WOI2 (P-1) | r²SCAN+rVV10 (remark: the magnetic order is undecided) | largest atomic moment 0.05 μB | magnetisation 0.00 T | size of the spin polarisation at Fermi level 33 % | lead of parallel spins over the best other order 1 meV per magnetic atom
monoclinic AlIn5O4 (P2/m, No. 10) | r²SCAN | net magnetic moment 0.0 μB/atom
orthorhombic C4Nb3Ti (Cmmm, No. 65) | r²SCAN | volume 11 Å³/atom
tetragonal GaRhSb3Y (I4/mmm, No. 139) | r²SCAN+rVV10 | density 7.55 g/cm³ | energy above competing phases 82 meV/atom | cohesive energy 4.29 eV/atom | states at Fermi level 0.32 per eV per atom